Rb2ThSnS4 (space group P2/m), neutral S vacancy (next to 1 Sn and 2 Th), 32-atom cell, from the pure elements; HSE06; E_form 4.28 eV
As1 B6 P2 Sb3 (space group P3m1), neutral P on the As site, supercell size: 48 atoms, reference: pure elements; r2SCAN+rVV10; E_form -0.46 eV